[r2SCAN meta-GGA] Sc4CoRu3C8 (space group No. 121), at 6 GPa: DOS within ~0.4 eV of EF = 0.407 states/eV per atom
[r2SCAN meta-GGA] ordered Hf0.25Zr0.75O2 (space group No. 166): hole effective mass (harmonic mean over directions) = 0.713 m0